ScIr₆Al₅ (Immm) / DFT (r2SCAN) / main component Vzz of the EFG tensor at Sc: -0.22 ×10²¹ V/m² / ηQ(Sc): 0.02 / magnitude of e²qQ/h at the Sc site: 1.19 MHz / highest nuclear quadrupole resonance frequency of scandium: 0.255 MHz